Within PBEsol ΔSCF on r2SCAN+rVV10 geometries, a surface Si atom (bonded to 3 Co and 3 Si, and to Cl and Ta of the adsorbate; level with the adsorbate-free surface's top heavy atom; one of 2 alike) beside intact adsorbed TaCl5 on clean CoSi2(111) surface with Si–Co–Si trilayer termination (adsorption density 0.91 nm⁻²) (remark: its lab check passed, but had no case like this; at best metastable, as a reacted form is lower) is found to have an EB(Si 2p3/2) (EF = 0, calibrated to one experimental line) of 99.77 eV and a silicon 2p3/2 core-electron binding energy shift (ΔCEBE) from the same level in the substrate of 0.19 eV.

Within RPBE ΔSCF on r2SCAN+rVV10 geometries, a Si atom (bonded to 2 F) of gaseous silicon difluoride (SiF2) (in the isolated-molecule limit) is found to have an EB(Si 2p3/2) (E_vac = 0, calibrated to one experimental line) of 110.04 eV and a Si 2p3/2 binding energy shift relative to Si bonded to 4 H in gas-phase SiH4 of 2.94 eV.

A surface Si atom (bonded to 4 O, and to N of the adsorbate; 1.4 Å below the adsorbate-free surface's top heavy atom) beside intact adsorbed Hf(NEtMe)4 on amorphous SiO2 with 4.1 OH per nm² (coverage 0.69 per nm²) was studied in PBEsol ΔSCF on r2SCAN+rVV10 geometries (remark: its lab check passed, but had no case like this; one small patch, and a learned potential made the glass; the surface is metastable, as it has a lower form; at best metastable, as a reacted form is lower), where its Si 2p3/2 binding energy (referenced to the vacuum level of the adsorbate-free surface, calibrated to one measured line) equals 108.27 eV and its silicon 2p3/2 core-electron binding energy shift (ΔCEBE) from the same level in the substrate equals -0.32 eV.

Within PBEsol ΔSCF on r2SCAN+rVV10 geometries, a surface Si atom (bonded to 3 Si, and to Si of the adsorbate; level with the adsorbate-free surface's top heavy atom) beside the adsorbed product of the step Si-H* + SiH2(NEt2)2 → Si-SiH2(NEt2)* + HNEt2 on Si(100)-(2×1), with one H on each dimer atom (coverage 0.85 per nm²) (remark: its lab check passed, but had no case like this; the product may have lower forms) is found to have a Si 2p3/2 binding energy (referenced to the vacuum level of the adsorbate-free surface, calibrated to one measured line) of 103.90 eV and a silicon 2p3/2 core-electron binding energy shift (ΔCEBE) from the same level in the substrate of -0.09 eV.

Within r2SCAN ΔSCF on r2SCAN+rVV10 geometries, a surface Si atom (bonded to 4 Ni and Si, and to C of the adsorbate; 0.1 Å above the adsorbate-free surface's top heavy atom; one of 2 alike) beside intact adsorbed hexafluorobutadiene on clean NiSi(010) slab (Miller indices referred to the Pnma cell with b shortest) (adsorption density 0.89 nm⁻²) (remark: its lab check passed, but had no case like this; the thin slab distorts; the surface is metastable, as it has a lower form; at best metastable, as a reacted form is lower) is found to have an EB(Si 2p3/2) (EF = 0, calibrated to one experimental line) of 99.28 eV, a silicon 2p3/2 core-electron binding energy shift (ΔCEBE) from the same level in the substrate of -0.28 eV, an initial-state contribution to the Si 2p3/2 core-level shift relative to the substrate peak of -0.38 eV and a final-state term of ΔEB(Si 2p3/2) relative to the substrate peak of 0.10 eV.

A surface Si atom (bonded to 3 N, and to C of the adsorbate; 0.3 Å below the adsorbate-free surface's top heavy atom) beside intact adsorbed CO on beta-Si3N4 (0001) (clean surface) (adsorption density 0.67 nm⁻²) was studied in PBEsol ΔSCF on r2SCAN+rVV10 geometries (remark: its lab check passed, but had no case like this; the surface is metastable, as it has a lower form), where its Si 2p3/2 binding energy (referenced to the vacuum level of the adsorbate-free surface, calibrated to one measured line) equals 106.98 eV and its silicon 2p3/2 core-electron binding energy shift (ΔCEBE) from the same level in the substrate equals 0.25 eV.

Within RPBE ΔSCF on r2SCAN+rVV10 geometries, a Si atom (bonded to N and 3 C; one of 2 alike) of intact adsorbed SiMe3(NHSiMe3) on clean RuAl(110) surface (adsorption density 1.00 nm⁻²) (remark: its lab check passed, but had no case like this; at best metastable, as a reacted form is lower; the hole is probably overscreened in this small cell) is found to have an EB(Si 2p3/2) (EF = 0, calibrated to one experimental line) of 100.72 eV.

Within r2SCAN ΔSCF on r2SCAN+rVV10 geometries, a surface Si atom (bonded to Cl and 3 Ge; 2.0 Å below the surface's top heavy atom) of Cl:Si0.5Ge0.5(100)-(2×1) with both atoms of every dimer singly Cl-terminated (remark: one random arrangement of the alloy) is found to have an EB(Si 2p3/2) (E_vac = 0, calibrated to one experimental line) of 106.12 eV, a silicon 2p3/2 core-electron binding energy shift (ΔCEBE) from the same level in the substrate of 0.81 eV, an initial-state contribution to the Si 2p3/2 core-level shift relative to the substrate peak of 0.63 eV and a final-state term of ΔEB(Si 2p3/2) relative to the substrate peak of 0.18 eV.

Within PBEsol ΔSCF on r2SCAN+rVV10 geometries, a Si atom (in Cl5Si2; bonded to 3 Cl and Si, and to O of the surface) of reacted Si2Cl6 (split into Cl5Si2 (on Hf and O) and Cl (on Hf)) on hydroxylated monoclinic HfO2 (-111) facet with 2.3 terminal OH and 2.3 μ-OH groups per nm² (adsorption density 0.76 nm⁻²) (remark: its lab check passed, but had no case like this; other products may be lower) is found to have a Si 2p3/2 binding energy (referenced to the vacuum level of the adsorbate-free surface, calibrated to one measured line) of 107.40 eV.

Within RPBE ΔSCF on r2SCAN+rVV10 geometries, a Si atom (in C6H17N3Si; bonded to 3 N, and to 2 W of the surface) of reacted SiH(NMe2)3 (split into C6H18N3Si (on W) and H (on W)) on bare W(110) (coverage 0.88 per nm²) (remark: its lab check passed, but had no case like this; other products may be lower) is found to have an EB(Si 2p3/2) (EF = 0, calibrated to one experimental line) of 101.16 eV.